(100) monoclinic LiCu₆Al₃ surface in #11 by BEEF-vdW, on RPBE's structures => BEEF-vdW sulfur adsorption energy E_ads -1.81 eV